Calculated properties

At the HSE06+D3(BJ) level, trigonal Hf$_{3}$SnS$_{7}$Se in P3m1, trigonal shows a strong optical absorption onset E$_{onset}$ at 10 μm⁻¹ of 2.669 eV, a reflectivity at 589 nm of 26.75 %, a 589 nm refractive index of 3.142, a k at 589 nm of 0.001, a 193 nm refractive index of 2.739 and a k at 193 nm of 1.720.
At the DFT-PBEsol level, cubic BeTiIrAl in F$\bar{4}$3m, cubic shows a harmonic mean of the directional hole effective masses of 0.620 m_e, a Voigt–Reuss–Hill shear modulus of 75.01 GPa, a Young's modulus (Voigt–Reuss–Hill average) of 198.9 GPa, a single-crystal elastic constant C11 of 229.8 GPa and a single-crystal elastic constant C12 of 170.5 GPa.
According to HISS, orthorhombic MgCrCo$_{2}$B$_{4}$ in Pmmm, orthorhombic has a volume of 8.6 Å³ per atom.
According to DFT-PBEsol, orthorhombic CaYCo$_{2}$Al in Imm2, orthorhombic has a bulk elastic modulus of 86 GPa.
According to AM05, post-aragonite CaCO$_{3}$ (at 6 GPa) (remark: doubtful) has a conduction-band effective mass of 1.81 m_e.
At the DFT-PBEsol level, tetragonal LaFeNb$_{2}$O$_{7}$Br in P4/mmm, tetragonal shows a volume of 14.8 Å³ per atom.
According to DFT-HSE06, tetragonal NbW$_{7}$ in P4/mmm, tetragonal (+2.4% uniaxial strain along [110]) has a density of states within about 0.2 eV of the Fermi energy of 0.291 states/eV per atom, a strain-induced change in total energy of 12.72 meV atom⁻¹ and a uniaxial stress (+ tensile, − compressive) of 10.40 GPa.
According to DFT-HSE06, monoclinic Pt$_{4}$Au$_{2}$Ag$_{3}$ in C2/m, monoclinic (remark: doubtful) has a density of states within about 0.2 eV of the Fermi energy of 0.324 states/eV per atom.
According to DFT-PBEsol, trigonal Au$_{5}$Ag$_{4}$Sb in P3m1, trigonal (at 16 GPa) has a volume of 17.8 Å³ per atom.
According to DFT-HSE06, tetragonal GeHfO$_{3}$ in P4mm, tetragonal has a theoretical lowest direct band-gap energy E$_{dir}$ of 3.562 eV.
According to LDA (VWN), orthorhombic MnCr$_{6}$Al$_{6}$ in Immm, orthorhombic (on the lattice of MnCr6Ga6) (remark: doubtful) has a net magnetization of 0.27 μ_B/atom.
According to r²SCAN+rVV10, monoclinic VNi$_{2}$Se$_{6}$ in C2/m, monoclinic has a volume of 20.0 Å³ per atom.
At the SG4 level, CuPdSn6 in R-3 shows a volume of 23.1 Å³ per atom.
According to DFT-r2SCAN, cubic Cu$_{6}$SnO$_{8}$ in Fm$\bar{3}$m, cubic (at 6 GPa) has a volume of 12.3 Å³ per atom.
At the r²SCANh level, monoclinic MgAgAlSe$_{3}$ in Cm, monoclinic shows a theoretical lowest direct band-gap energy E$_{dir}$ of 2.002 eV.
According to MACE-MPA-0 (machine-learned potential), CrW3C2N2 in P3m1 has a lowest zone-center optical phonon frequency (negative if imaginary) of 59.61 1/cm.
According to PET-OMAD-S (machine-learned potential), hexagonal Mg$_{2}$CdBN$_{3}$ in P6$_{3}$/mmc, hexagonal (remark: without LO-TO splitting) has an ω$_{max}$(Γ) of 1772 1/cm.
According to r²SCAN+SOC, tetragonal ZrNi$_{2}$Si$_{2}$ in I4/mmm, tetragonal (+2% biaxial strain in the (100) plane) has a theoretical band gap of 0.00 eV.
At the r²SCAN+rVV10 level, SnO in Pmn21 (+6.75% shear strain between [100] and [001]) shows a theoretical band gap of 1.64 eV. In the lab, unstrained SnO (P4/nmm) shows a band gap of 0.7 eV.
At the DFT (LDA) level, orthorhombic La$_{2}$BiTe in Cmme, orthorhombic shows a heat of formation of -1.40 eV atom⁻¹.
According to DFT (LDA), H4GeNCl3 in R3 (on the lattice of H4SnNCl3) has a theoretical band gap of 2.72 eV.
At the HSEsol level, Pt6CuSb in P4/mmm (P4/mmm order with 33% unlike pairs) shows a density of states within about 0.4 eV of the Fermi energy of 0.524 states/eV per atom.
According to DFT-PBEsol, Sc8Te3Se in Amm2 has a density of states within about 0.4 eV of the Fermi energy of 0.886 states/eV per atom, a Voigt–Reuss–Hill shear modulus of 39.82 GPa, a Young's modulus (Voigt–Reuss–Hill average) of 102.4 GPa, a Hill-averaged Poisson ratio of 0.286, a v$_{L}$ (polycrystal) of 4.971 km s⁻¹ and a v$_{t}$ (polycrystal) of 2.722 km s⁻¹.
At the optB88-vdW level, Cs2NaVClF5 in I4mm shows a maximum site-projected spin moment of 1.814 μ_B.